Calculated properties

1. RuCuGaAl (space group F-43m, no. 216), on the lattice of RuPdGaAl: r2SCAN meta-GGA density of states within about 0.2 eV of the Fermi level 0.429 states/eV per atom, mean Fermi velocity 6.654 10⁵ m/s, Drude plasma energy (mean over directions) 6.408 eV, resistivity times mean free path, ρλ (mean over directions) 9.057 10⁻¹⁶ Ω m²
2. Ta2Au2In (space group I4/mmm, no. 139), on the lattice of Ta2Rh2In: vdW-DF-cx density of states within about 0.2 eV of the Fermi level 0.975 states/eV per atom
3. CdCo3O4 (space group P-4m2, no. 115): MS1 (remark: not the ground state) density of states within about 0.2 eV of the Fermi level 0.081 states/eV per atom, spin polarisation near the Fermi level 89.65 %, largest spin moment on one atom 2.659 μB
4. HfZr4 (space group Immm), +2% biaxial strain in the (010) plane: r2SCAN meta-GGA density of states within about 0.2 eV of the Fermi level 0.835 states/eV per atom, energy relative to the unstrained cell 11.38 meV/atom, mean in-plane stress, positive in tension 3.833 GPa